compound & space group & case & method & remark & result \\
\hline
ScGa & Cmcm & (100) surface, 15.8 Å film & r²SCAN+SOC & - & near-Fermi-level density of states (DOS, window half-width ≈ 0.2 eV) 0.847 states/eV per atom \\
ThCr2Si2-type BaRu$_2$As$_2$ & - & (101) facet, t$_{film}$ = 11.8 Å & WC & - & near-Fermi-level density of states (DOS, window half-width ≈ 0.2 eV) 0.658 states/eV per atom \\
YScCS & R3m & - & PBEsol & - & near-Fermi-level density of states (DOS, window half-width ≈ 0.2 eV) 0.077 states/eV per atom; Voigt–Reuss–Hill shear modulus 83.74 GPa; Young's modulus (Voigt–Reuss–Hill average) 204.0 GPa; C$_{11}$ 229.2 GPa; C$_{12}$ 69.73 GPa; C$_{13}$ 65.56 GPa \\
Ta$_4$Al$_2$CN & P$\bar{3}$m1 & (11$\bar{2}$0) facet, t$_{film}$ = 7.5 Å & HISS & - & near-Fermi-level density of states (DOS, window half-width ≈ 0.2 eV) 0.440 states/eV per atom \\
Sc2TaNbGe2 & - & (001) film, about 15 Å thick & HISS & - & near-Fermi-level density of states (DOS, window half-width ≈ 0.2 eV) 0.701 states/eV per atom \\
WCo$_2$Ni & I$\bar{4}$m2 & (100) facet, t$_{film}$ = 7.1 Å & optPBE-vdW & - & near-Fermi-level density of states (DOS, window half-width ≈ 0.2 eV) 1.182 states/eV per atom; degree of spin polarisation around E$_F$ -27.17 %; maximum atom-resolved spin moment 1.578 Bohr magnetons \\
Cr$_2$Pd$_2$C & - & (10$\bar{1}$1)-oriented slab, approximately 7 Å thick, indexed in the ordered unit cell, with Ti on the outermost Cr sites & HSE06 & - & near-Fermi-level density of states (DOS, window half-width ≈ 0.2 eV) 0.532 states/eV per atom \\
TiAg$_2$Cu$_3$Al$_4$ & Cm & (010) facet, t$_{film}$ = 8.3 Å & r²SCAN+D3(BJ)-ATM & - & near-Fermi-level density of states (DOS, window half-width ≈ 0.2 eV) 0.437 states/eV per atom \\
TiMn$_2$Ga$_3$ & Cmmm & (100) facet, t$_{film}$ = 5.7 Å & r²SCAN & doubtful & near-Fermi-level density of states (DOS, window half-width ≈ 0.2 eV) 0.654 states/eV per atom; degree of spin polarisation around E$_F$ -19.93 %; maximum atom-resolved spin moment 4.061 Bohr magnetons \\
TiCoP & Pnma & (001) surface, 10.2 Å film & HSE06 & - & near-Fermi-level density of states (DOS, window half-width ≈ 0.2 eV) 0.322 states/eV per atom \\
Pt$_5$In$_2$ & Cccm & (010) facet, t$_{film}$ = 12.2 Å & r²SCAN & - & near-Fermi-level density of states (DOS, window half-width ≈ 0.2 eV) 0.536 states/eV per atom \\
WSnS$_3$Te & Imm2 & (110) facet, t$_{film}$ = 10.5 Å & MVS & - & near-Fermi-level density of states (DOS, window half-width ≈ 0.2 eV) 0.179 states/eV per atom \\
FeZn$_2$ & Cmcm & - & HSE06 & - & near-Fermi-level density of states (DOS, window half-width ≈ 0.2 eV) 0.246 states/eV per atom; degree of spin polarisation around E$_F$ -5.40 %; maximum atom-resolved spin moment 2.932 Bohr magnetons \\
La$_2$O & P4/mmm & (110) facet, t$_{film}$ = 7.7 Å & BEEF-vdW & doubtful & near-Fermi-level density of states (DOS, window half-width ≈ 0.2 eV) 0.980 states/eV per atom \\
La$_3$Pt$_3$P$_2$ & - & (001)-oriented slab, approximately 8 Å thick, indexed in the ordered unit cell, with Au on the outermost Pt sites & PBEsol & - & near-Fermi-level density of states (DOS, window half-width ≈ 0.2 eV) 0.607 states/eV per atom \\
CuSn$_2$ & Pnma & (001) facet, t$_{film}$ = 17.6 Å & r²SCAN & - & near-Fermi-level density of states (DOS, window half-width ≈ 0.2 eV) 0.374 states/eV per atom \\
NiCu$_2$Si & I$\bar{4}$m2 & (100) facet, t$_{film}$ = 9.0 Å & HSE06 & - & near-Fermi-level density of states (DOS, window half-width ≈ 0.2 eV) 0.267 states/eV per atom \\
Co$_2$Pt$_2$Ni$_3$ & I4/mmm & - & r²SCAN & - & near-Fermi-level density of states (DOS, window half-width ≈ 0.2 eV) 1.028 states/eV per atom; degree of spin polarisation around E$_F$ -65.16 %; maximum atom-resolved spin moment 2.055 Bohr magnetons \\
MgAgSn & F$\bar{4}$3m & (110) facet, t$_{film}$ = 18.2 Å & MS-B86bl & - & near-Fermi-level density of states (DOS, window half-width ≈ 0.2 eV) 0.395 states/eV per atom \\
V$_2$Pd$_5$ & C2/c & (001) facet, t$_{film}$ = 7.0 Å & TASK & - & near-Fermi-level density of states (DOS, window half-width ≈ 0.2 eV) 0.772 states/eV per atom; degree of spin polarisation around E$_F$ 50.34 %; maximum atom-resolved spin moment 2.279 Bohr magnetons \\
La$_5$ScZn$_4$ & - & (110)-oriented slab, film thickness ~8 Å & vdW-DF-C09 & - & near-Fermi-level density of states (DOS, window half-width ≈ 0.2 eV) 1.090 states/eV per atom \\
PdAu$_2$Cu$_2$Zn$_2$ & C2/m & (001) facet, t$_{film}$ = 12.5 Å & PBEsol & doubtful & near-Fermi-level density of states (DOS, window half-width ≈ 0.2 eV) 0.309 states/eV per atom \\
CaAuInGa & C2/m & (100) facet, t$_{film}$ = 10.4 Å & r²SCAN & doubtful & near-Fermi-level density of states (DOS, window half-width ≈ 0.2 eV) 0.357 states/eV per atom \\
Co$_5$Cu & P$\bar{6}$m2 & (11$\bar{2}$0) facet, t$_{film}$ = 3.7 Å & HSE06 & doubtful: the run may have ended in a false, metastable or unconverged electronic or spin state & near-Fermi-level density of states (DOS, window half-width ≈ 0.2 eV) 0.178 states/eV per atom; degree of spin polarisation around E$_F$ 17.25 %; maximum atom-resolved spin moment 2.271 Bohr magnetons \\